MgCdZn2O4 in P3m1, +0.75% biaxial strain in the (0001) plane
functional: PBEsol
conduction-band effective mass: 0.14 m_e

rutile-type tungsten(IV) oxide
functional: PET-OMAD-S (machine-learned potential)
compression modulus: 285 GPa

VNbO4 in Cmmm
functional: PBEsol
D(E) averaged from about 0.2 eV below to about 0.2 eV above EF: 0.556 states/eV per atom
degree of spin polarisation around EF: 83.03 %
highest spin moment of any atom: 1.488 μ_B

AlTi6SiC4 in P-6m2, biaxially strained by +3% in the (0001) plane
functional: PBEsol
ε⊥ (normal to the (0001) plane): -1.556 %

ordered InP0.5Sb0.5 in R3m
functional: PBE
compression modulus: 45 GPa

CdPb4Se5 in I-4m2
functional: PBE+D3(BJ)
theoretical direct band gap: 0.732 eV

CoNi3Ge2Si2 in Pm, -0.8% biaxial strain in the (010) plane
functional: PBE
theoretical VBM–CBM gap: 0.00 eV

V3HfN4 in Pm-3m
functional: WC
D(E) averaged from about 0.2 eV below to about 0.2 eV above EF: 0.823 states/eV per atom

GaAlO3 in Pnma
functional: MACE-MPA-0 (machine-learned potential)
ΔHf: -2.41 eV/atom

In4Te2SeS in P3m1
functional: PBE+D3(BJ)
remark: doubtful: the gap is so narrow that the bands may be inverted
conduction-band effective mass: 0.06 m_e

Ta5P6 in P6_3/mcm
functional: PBE
D(E) averaged from about 0.4 eV below to about 0.4 eV above EF: 0.419 states/eV per atom

VNb2TaO10 in Pm
functional: RPBE
hole effective mass (harmonic mean over directions): 2.645 m_e